Simulation summary

- SrAl12O19 (space group P63/mmc): r2SCAN meta-GGA average QTAIM charge of Sr 1.63 e, average QTAIM charge of Al 2.58 e, average QTAIM charge of O -1.72 e